DFT results

Calculations on the bond scission of adsorbed CH<sub>2</sub>CO that gives CHCO* and H* on molybdenum (110) with harmonic transition-state theory on RPBE//rev-vdW-DF2 yield a log10 of the rate constant of the forward reaction in s⁻¹ at 200 °C of 8.9, a log10 of the rate constant of the forward reaction in s⁻¹ at 300 °C of 9.6, a log10 of the rate constant of the forward reaction in s⁻¹ at 400 °C of 10.2, a log10 of the backward rate constant in site⁻¹ s⁻¹ at 300 °C and unit coverages of 3.2 and a log10 of the probability of reaction per surface impingement from the gas at 300 °C of 0.0.

Calculations on the reaction AlH2(Cp)* → AlH2* + (Cp)* on Al/Co-terminated CoAl(110) with harmonic transition-state theory on r2SCAN+rVV10//rev-vdW-DF2 (remark: the same calculation in rev-vdW-DF2 missed its lab check on barriers; the energy of spin polarization is rev-vdW-DF2's; the program warned about an electronic state; the slab's lower magnetic state isn't used) yield a log10 of the rate constant of the forward reaction in s⁻¹ at 200 °C of 5.5, a log10 of the rate constant of the forward reaction in s⁻¹ at 300 °C of 6.9, a log10 of the rate constant of the forward reaction in s⁻¹ at 400 °C of 7.9, a log10 of the backward rate constant in site⁻¹ s⁻¹ at 300 °C and unit coverages of 9.2 and a log10 of the probability of reaction per surface impingement from the gas at 300 °C of 0.0.

Calculations on conversion of the ring substituent C(CH<sub>2</sub>)(CH<sub>3</sub>) to C(CH)(CH<sub>3</sub>) in adsorbed cyclo[C(C(CH<sub>2</sub>)(CH<sub>3</sub>))CHCHC(CH<sub>3</sub>)CHCH] by O*, with formation of OH*, on Ru(10-11) with harmonic transition-state theory on RPBE//rev-vdW-DF2 yield a log10 of the site-normalized forward rate constant in s⁻¹ at unit coverages, 200 °C of -0.4, a log10 of the site-normalized forward rate constant in s⁻¹ at unit coverages, 300 °C of 2.0, a log10 of the site-normalized forward rate constant in s⁻¹ at unit coverages, 400 °C of 3.7 and a log10 of the backward rate constant in site⁻¹ s⁻¹ at 300 °C and unit coverages of 4.8.

Calculations on the reaction Mo((CH3)3CN)(NH3)* → Mo(NH3)* + (CH3)3CN* on Mo/N-terminated β-Mo2N(001) with harmonic transition-state theory on r2SCAN+rVV10//rev-vdW-DF2 (remark: the same calculation in rev-vdW-DF2 missed its lab check on barriers; the program warned about an electronic state; the barrier may be too low, as DFT didn't follow the whole path) yield a log10 of the rate constant of the forward reaction in s⁻¹ at 200 °C of 2.7, a log10 of the rate constant of the forward reaction in s⁻¹ at 300 °C of 4.7, a log10 of the rate constant of the forward reaction in s⁻¹ at 400 °C of 6.1 and a log10 of the backward rate constant in site⁻¹ s⁻¹ at 300 °C and unit coverages of 6.3.

With harmonic transition-state theory on rev-vdW-DF2, we obtain for the reaction cyclo[CCCHCHCCHCHCH]* → CCHCHCHCCHCHC* on Rh(111) (remark: this method missed its lab check on barriers) a log10 of the rate constant of the forward reaction in s⁻¹ at 200 °C of 3.1, a log10 of the rate constant of the forward reaction in s⁻¹ at 300 °C of 4.8, a log10 of the rate constant of the forward reaction in s⁻¹ at 400 °C of 6.1 and a 300 °C reverse rate constant, log10(k/s⁻¹) of -0.1.

Calculations on RuCl<sub>2</sub>(a) + H(a) → RuCl(a) + HCl(a) on CsCl-type RuSi(110) (Ru/Si-terminated) with harmonic transition-state theory on r2SCAN+rVV10//rev-vdW-DF2 (remark: the same calculation in rev-vdW-DF2 missed its lab check on barriers) yield a log10 of the site-normalized forward rate constant in s⁻¹ at unit coverages, 200 °C of -2.7, a log10 of the site-normalized forward rate constant in s⁻¹ at unit coverages, 300 °C of 0.1, a log10 of the site-normalized forward rate constant in s⁻¹ at unit coverages, 400 °C of 2.1 and a log10 of the backward rate constant in site⁻¹ s⁻¹ at 300 °C and unit coverages of 10.8.

Calculations on CH<sub>3</sub>OH* dissociation into CH<sub>3</sub>* and OH* on Ir(211) with harmonic transition-state theory on r2SCAN+rVV10//rev-vdW-DF2 (remark: the same calculation in rev-vdW-DF2 missed its lab check on barriers) yield a log10 of the rate constant of the forward reaction in s⁻¹ at 200 °C of -3.5, a log10 of the rate constant of the forward reaction in s⁻¹ at 300 °C of -0.6, a log10 of the rate constant of the forward reaction in s⁻¹ at 400 °C of 1.4, a log10 of the backward rate constant in site⁻¹ s⁻¹ at 300 °C and unit coverages of -13.1 and a log10 of the probability of reaction per surface impingement from the gas at 300 °C of -7.5.

With harmonic transition-state theory on RPBE//rev-vdW-DF2, we obtain for the SiF<sub>2</sub>I(a) → SiFI(a) + F(a) step on the C49-TiSi<sub>2</sub>(021) slab terminated by Si (bulk cell with a < c < b) (remark: a pose with a barely broken bond is lower) a log10 of the rate constant of the forward reaction in s⁻¹ at 200 °C of 5.1, a log10 of the rate constant of the forward reaction in s⁻¹ at 300 °C of 6.4 and a log10 of the rate constant of the forward reaction in s⁻¹ at 400 °C of 7.4.